First-principles data

Ag2Al2S3Te (C2), +0.8% uniaxial strain along [001] / DFT (PBEsol) / mean electron effective mass 0.19 m_e
Cs2LiCoI6 (P-3m1) / PET-OMat-S (machine-learned potential) / shear modulus (Hill average) 3.67 GPa / Young's modulus (Hill average) 9.41 GPa / elastic constant C11 19.58 GPa / elastic constant C12 5.39 GPa / elastic constant C13 -0.93 GPa / elastic constant C33 19.31 GPa